When substitutional Au paired with substitutional Se (AuSi–SeSi) in Si (charge 0, spin 1/2, about Cs symmetry, nucleus: Au with 3 Si at 2.35 to 2.37 Å and 1 Se at 2.76 Å, part of the defect and with the most spin) is calculated with DD-PBE0 on HSE06 geometries (remark: transition-metal guests' couplings missed their lab check; sensitive to the k-mesh; the orbital term is left out, and may be large), the A_iso(¹⁹⁷Au) is -33.5 MHz and the dipolar part T of the ¹⁹⁷Au hyperfine coupling (A∥ = a_iso + 2T) is 19.2 MHz.